With optB88-vdW//rev-vdW-DF2, we obtain for the Ir(CH2CHCH2)3* + H* → Ir(CH2CHCH2)2* + CH3CHCH2* step on the (100) surface of Ir (remark: the same calculation in rev-vdW-DF2 missed its lab check; only an estimate, as no saddle converged) a transition-state energy relative to the separately adsorbed reactants of 0.32 eV.
With RPBE//rev-vdW-DF2, we obtain for the reaction Rh(EtCp)(chd)* + H* → Rh(chd)* + EtCpH* on Rh(211) precovered with 11.2 H per nm² (1.78 nm² cell, EtCpH: 1-ethylcyclopentadiene, chd: 1,3-cyclohexadiene) (remark: an earlier saddle may be higher) a transition-state energy relative to the separately adsorbed reactants of 0.59 eV.
With r²SCAN+rVV10//rev-vdW-DF2, we obtain for the reaction MoCp2Cl2* + O* → Mo(cyclo[CCHCHCHCH])CpCl2* + OH* on Mo(110) precovered with 9.1 O per nm² (1.75 nm² cell) (remark: the same calculation in rev-vdW-DF2 missed its lab check on clean surfaces' barriers; the barrier may be far too high, as the path may not begin at the reactant's lowest pose) a transition-state energy relative to the separately adsorbed reactants of 1.63 eV.
With r²SCAN+rVV10//rev-vdW-DF2, we obtain for the *Al(CH3CH(CH2)CH3)3 + *RuCl2(CO)3 → *Al(CH3CH(CH2)CH3)3Cl + *RuCl(CO)3 step over the Al–Ru-terminated RuAl (110) facet (remark: the same calculation in rev-vdW-DF2 missed its lab check; close to its periodic image, so may depend on the cell's size; a much lower path may exist; only an estimate, as no saddle converged; the slab's lower magnetic state isn't used) a transition-state energy relative to the separately adsorbed reactants of 3.60 eV.
With RPBE//rev-vdW-DF2, we obtain for the CHCHCHCHC* + O* → CCHCHCHC* + OH* step on the (111) surface of Pt a transition-state energy relative to the separately adsorbed reactants of 1.29 eV.